When unstrained SrCu2O2 (I41/amd) is measured, the band gap is 3.3 eV (298 K). SrCu₂O₂ (I4₁/amd) (+2.25% uniaxial strain along [110]) was studied in GLLB-SC, where its calculated band gap equals 3.36 eV.